First-principles data

crystal  space group  system  theory  remark  result
wurtzite GaN  P63mc  Ca on Ga's site next to Ge on Ga's site, charge +1, spin 1/2, about C1 symmetry, nucleus: N with 3 Ga at 1.96 to 1.98 Å and 1 Ca at 2.25 Å, with the most spin  DD-PBE0 on HSE06 geometries  -  isotropic part of the nitrogen-14 hyperfine tensor 25.6 MHz; dipolar hyperfine coupling T of ¹⁴N (A∥ = A_iso + 2T) 34.2 MHz; quadrupolar coupling constant CQ for nitrogen-14 3.59 MHz; ∫(ρ↑ − ρ↓) dV over the atom's Voronoi cell 0.721 electrons
aluminum nitride (AlN)  -  selenium substitutional on nitrogen (SeN), charge 0, spin 1/2, about Cs symmetry, nucleus: N with 4 Al at 1.86 to 1.90 Å, 1.88 Å from the atom with the most spin, mean of 2 alike  DD-PBE0 on HSE06 geometries  -  isotropic part of the nitrogen-14 hyperfine tensor 36.0 MHz; dipolar hyperfine coupling T of ¹⁴N (A∥ = A_iso + 2T) 2.20 MHz; quadrupolar coupling constant CQ for nitrogen-14 -0.59 MHz; ∫(ρ↑ − ρ↓) dV over the atom's Voronoi cell 0.057 electrons
BN  F-43m  Mg on B's site next to Si on B's site, charge +1, spin 1/2, about Cs symmetry, nucleus: N with 4 B at 1.56 to 1.57 Å, 2.31 Å from the atom with the most spin, mean of 2 alike  r²SCAN on HSE06 geometries  in a test radical the isotropic part was over 25% off the all-electron value  isotropic part of the nitrogen-14 hyperfine tensor 6.27 MHz; dipolar hyperfine coupling T of ¹⁴N (A∥ = A_iso + 2T) 4.29 MHz